Simulation summary

triclinic Rb2Zn(H2P2O7)2·2H2O [P-1, triclinic]; DFT (r2SCAN); electronic band gap at the r2SCAN level without SOC: 5.83 eV
monoclinic CeSbO4Cl [C2/m, monoclinic]; DFT (r2SCAN); electronic band gap at the r2SCAN level without SOC: 1.69 eV